Simulation summary

| Compound | Functional | Remark | Result |
|---|---|---|---|
| film of cubic PbS(100) on monoclinic BiS₂(101̄) | r²SCAN+rVV10 with HSE06 band edges | - | valence band lineup (PbS measured from BiS₂) 0.99 eV |
| In(101) on HfN(001) (rock salt structure) | r²SCAN+rVV10 | - | ideal work of separation 1.67 J m-2; work of adhesion Wad (at most 2γ_metal) 1.03 J m-2; contact angle 0 deg; interfacial distance 2.76 Å |
| film of cubic Cu₃TaSe₄(110) on tetragonal CdZnTe₂(100) [zincblende (110)] | r²SCAN+rVV10 with HSE06 band edges | - | valence band lineup (Cu₃TaSe₄ measured from CdZnTe₂) -0.32 eV; conduction band lineup (Cu₃TaSe₄ measured from CdZnTe₂) 0.54 eV |
| crystalline Ni3Nb on amorphous Al2O3 with 2 O/nm² between them | r²SCAN with HSE06 band edges | a learned potential made the glass; doubtful | hole barrier height 3.739 eV |
| NbH2 on AlN(000-1) | r²SCAN with HSE06 band edges | this method failed its lab check | electron barrier height 3.65 eV; hole barrier height 1.96 eV |
| GaAs(110)/Bi interface | r²SCAN | - | γ_int 0.63 J m-2 |
| hexagonal NbB₂(101̄1) on top of cubic BaNbO₃(100) | r²SCAN+rVV10 | - | ideal work of separation 1.94 J m-2; shortest distance across the interface 2.20 Å; contact potential difference Φ(NbB₂) − Φ(BaNbO₃) 2.02 eV |
| Ta3B4 on 3C-SiC(001) | r²SCAN | - | γ_int 1.61 J m-2 |
| loellingite FeAs₂(101) on top of cubic CsAu(100) | r²SCAN+rVV10 | - | ideal work of separation 1.14 J m-2; shortest distance across the interface 2.53 Å; interface dipole (ID) 1.00 eV |
| film of orthorhombic TiP₂S₆(110) on rock-salt SrPo(100) | r²SCAN+rVV10 with HSE06 band edges | - | valence band lineup (TiP₂S₆ measured from SrPo) -2.34 eV; conduction band lineup (TiP₂S₆ measured from SrPo) -1.51 eV |
| interface between crystalline MoSc and a-ZrO₂ | r²SCAN | a learned potential made the glass | workfunction of the detached gate metal 3.290 eV; work of adhesion Wad for rigid separation 4.097 J m-2 |
| P42/nmc HfO2(101) on C2/m HgCdO2(100) | r²SCAN+rVV10 with HSE06 band edges | - | valence band lineup (HfO₂ measured from HgCdO₂) -1.21 eV; conduction band lineup (HfO₂ measured from HgCdO₂) 3.24 eV |
| NbAu2 on 3C-SiC(110) | r²SCAN | - | γ_int 2.29 J m-2 |
| film of trigonal SnSe₂(0001) on tetragonal Cu₂ZnGeSe₄(101) | r²SCAN+rVV10 with HSE06 band edges | - | valence band lineup (SnSe₂ measured from Cu₂ZnGeSe₄) -0.57 eV; conduction band lineup (SnSe₂ measured from Cu₂ZnGeSe₄) -0.10 eV |
| monolayer ZrSeS stacked on monolayer MoTeSe | r²SCAN+rVV10 with HSE06 band edges | this method failed a lab check: barrier for holes | valence band lineup (MoTeSe measured from ZrSeS) 0.441 eV |
| film of hexagonal Si₃N₄(101̄0) on rhombohedral CaSnF₆(112̄0) | r²SCAN+rVV10 with HSE06 band edges | - | valence band lineup (Si₃N₄ measured from CaSnF₆) 6.16 eV; conduction band lineup (Si₃N₄ measured from CaSnF₆) 3.98 eV |
| interface between largely disordered LuPt and a-HfO₂, with 7 O/nm² at the interface | r²SCAN | a learned potential made the glass | workfunction of the detached gate metal 4.067 eV |
| cubic Fe₄N(111) on top of cubic Rb₂S(111) | r²SCAN+rVV10 | - | shortest distance across the interface 2.88 Å; interface dipole (ID) 2.69 eV |
| GaSe on MoSe2 | r²SCAN+rVV10 | - | interface binding energy 14.40 meV/Å²; interlayer distance 3.53 Å; interfacial dipole shift -0.034 eV |
| hexagonal WN(101̄0) on top of orthorhombic YGe(111) | r²SCAN+rVV10 | - | ideal work of separation 1.77 J m-2; shortest distance across the interface 2.34 Å; contact potential difference Φ(WN) − Φ(YGe) 1.34 eV |
| film of cubic CaTe(100) on rhombohedral MgCO₃(101̄4) | r²SCAN+rVV10 with HSE06 band edges | - | valence band lineup (CaTe measured from MgCO₃) 4.05 eV; conduction band lineup (CaTe measured from MgCO₃) -1.07 eV |
| tetragonal InGaSb₂(100) [zincblende (110)] on top of mullite-type Bi₂Al₄O₉(010) | r²SCAN+rVV10 | - | ideal work of separation 0.27 J m-2; shortest distance across the interface 2.25 Å; interface dipole (ID) 1.05 eV |
| rock-salt ThP(100) contact to orthorhombic Rb₂S₃(100) | r²SCAN+rVV10 with HSE06 band edges | this method failed a lab check: a barrier's change between two metals on one substrate | electron barrier height 0.89 eV; hole barrier height 1.51 eV |
| CdSe₀.₁₈₇₅S₀.₈₁₂₅/Hg₀.₂₅Mg₀.₇₅S₀.₉₃₇₅Te₀.₀₆₂₅ heterostructure on a (001) InP substrate | HSE06 + SOC | - | conduction band lineup (Hg0.25Mg0.75S0.9375Te0.0625 measured from CdSe0.1875S0.8125) 0.484 eV; valence band lineup (CdSe0.1875S0.8125 measured from Hg0.25Mg0.75S0.9375Te0.0625) 0.039 eV; calculated band gap Eg of CdSe0.1875S0.8125 1.905 eV; calculated band gap Eg of Hg₀.₂₅Mg₀.₇₅S₀.₉₃₇₅Te₀.₀₆₂₅ 2.428 eV |
| film of orthorhombic BaTiO₃(010) on cubic La₂O₃(110) | r²SCAN+rVV10 with HSE06 band edges | - | valence band lineup (BaTiO₃ measured from La₂O₃) -0.28 eV; conduction band lineup (BaTiO₃ measured from La₂O₃) -1.67 eV |
| PtSi on Si(111), with segregated Li | r²SCAN | - | γ_int 0.48 J m-2 |
| P21/c Sr2B2O5(101) on Cmc21 Si2N2O(110) | r²SCAN+rVV10 with HSE06 band edges | - | valence band lineup (Sr₂B₂O₅ measured from Si₂N₂O) -0.84 eV; conduction band lineup (Sr₂B₂O₅ measured from Si₂N₂O) -1.32 eV |
| cubic ScSb(100) on top of spinel MgSc₂S₄(110) | r²SCAN+rVV10 | - | shortest distance across the interface 2.45 Å; interface dipole (ID) -0.08 eV |
| I-42m Cu2HgGeS4(110) on R-3m GeSb2Te4(0001) | r²SCAN+rVV10 | - | ideal work of separation 0.34 J m-2; shortest distance across the interface 2.52 Å; interface dipole (ID) 0.76 eV |
| cubic RuAl(110) on top of cubic Y₂O₃(110) | r²SCAN+rVV10 | this method failed a lab check: work of separation | ideal work of separation 1.37 J m-2 |
| ZnTe(110)/TaNi₂ interface | r²SCAN with HSE06 band edges | this method failed its lab check | electron barrier height 1.05 eV; hole barrier height 0.90 eV |
| amorphous In2Ti2O7 on GaN | r²SCAN | a learned potential made the glass | insulator mass density ρ 5.030 g/cm^3; electronic dielectric constant of the gate insulator 4.481 |